DFT results

When the reaction AlH2* + CuCl* → AlH2Cl* + Cu* on Cu(111) is calculated with RPBE//rev-vdW-DF2 (remark: this method puts whole depositions too far uphill), the reaction energy (each species adsorbed separately) is -0.56 eV.